parallel bilayer of GaSe-type AlS on GaS in AbbA AbbA stacking, atomic planes listed from the bottom, A/B/C for anions, layers strained to share one in-plane unit cell / rev-vdW-DF2 (remark: not checked against measurements) / ΔE_stack w.r.t. AbbA BccB 60.94 meV per unit cell / vertical separation between the closest atomic planes of neighboring layers 3.728 Å / electrostatic potential difference (vacuum above minus vacuum below) 10.9 mV
bilayer of GaSe-type GaInTe2 (Te-Ga-In-Te from the bottom) on GaSe-type GaInTe2 (Te-In-Ga-Te from the bottom) with its upper layer shifted 5/12 of the cell's long diagonal from AbbA AbbA stacking, sites lettered from the bottom, anions in capitals, AbbA BccB is at 1/3 / r2SCAN+rVV10 (remark: not checked against measurements) / ΔE_stack w.r.t. AbbA BccB 12.05 meV per unit cell / vertical separation between the closest atomic planes of neighboring layers 3.564 Å / electrostatic potential difference (vacuum above minus vacuum below) -31.5 mV
bilayer of GaSe-type In2SSe (S-In-In-Se from the bottom) with its upper layer shifted 1/6 of the cell's long diagonal from AbbA AbbA stacking, sites lettered from the bottom, anions in capitals, AbbA BccB is at 1/3 / r2SCAN+rVV10 (remark: not checked against measurements) / ΔE_stack w.r.t. AbbA BccB 55.05 meV per unit cell / vertical separation between the closest atomic planes of neighboring layers 3.500 Å / electrostatic potential difference (vacuum above minus vacuum below) 356.8 mV
bilayer of GaSe-type GaInS2 (S-In-Ga-S from the bottom) on GaSe in AbbA AbbA stacking, atomic planes listed from the bottom, A/B/C for anions, layers strained to share one in-plane unit cell / r2SCAN+rVV10 (remark: not checked against measurements) / ΔE_stack w.r.t. AbbA BccB 66.72 meV per unit cell / vertical separation between the closest atomic planes of neighboring layers 3.842 Å / electrostatic potential difference (vacuum above minus vacuum below) 343.3 mV
a parallel bilayer of GaSe-type GaTe midway between AbbA BccB and AbbA CaaC stacking, sites lettered from the bottom, anions in capitals / rev-vdW-DF2 (remark: not checked against measurements; sensitive to the choice of valence shells) / ΔE_stack w.r.t. AbbA BccB 19.96 meV per unit cell / vertical separation between the closest atomic planes of neighboring layers 3.555 Å
a parallel bilayer of GaSe in AbbA AbbA stacking, at -4% biaxial strain, sites lettered from the bottom, anions in capitals / optB86b-vdW (remark: not checked against measurements; sensitive to the choice of valence shells) / ΔE_stack w.r.t. AbbA BccB 58.14 meV per unit cell / vertical separation between the closest atomic planes of neighboring layers 3.846 Å
bilayer of GaSe-type GaInSe2 (Se-Ga-In-Se from the bottom) with its upper layer shifted 1/6 of the cell's long diagonal from AbbA AbbA stacking, sites lettered from the bottom, anions in capitals, AbbA BccB is at 1/3 / r2SCAN+rVV10 (remark: not checked against measurements) / ΔE_stack w.r.t. AbbA BccB 48.47 meV per unit cell / vertical separation between the closest atomic planes of neighboring layers 3.607 Å / electrostatic potential difference (vacuum above minus vacuum below) -471.2 mV